Computed values

crystal	symmetry	theory	formation energy from the elements [eV atom⁻¹]	measured
MnNiTe2	R-3m	GGA-PBEsol	0.02	-
monoclinic Sr₄NdMn₅O₁₅	C2/m, no. 12	PBE+U	-2.57	-
rock-salt HfN	-	PBE+SOC	-1.94	formation enthalpy = -369.3 kJ/mol (298 K)
orthorhombic Re₂Ag	Cmmm, no. 65	r²SCAN	0.66	-